Simulation summary

## amorphous InGaZnO4 of low density (5.24 g/cm³), Ga atom (with a share of the trapped electrons; neighbours O at 1.87, 1.89 and 1.92 Å; nearest metal Zn at 2.46 Å; 3.07 Å from the defect) at interstitial H (charge -1; as a hydroxyl; nearest metals Zn at 2.7 Å, In at 2.7 Å, Ga at 3.0 Å, Ga at 3.1 Å and In at 3.2 Å)
r²SCAN results
remark: such values missed their lab check; a learned potential made the glass; metals trap two of the electrons, and in HSE06 such forms are almost never as stable as charge +1; includes a lasting rearrangement of the glass; the sign means little, as η is near 1
quadrupole coupling C_Q of ⁷¹Ga: 12.4 MHz
field-gradient asymmetry η: 0.87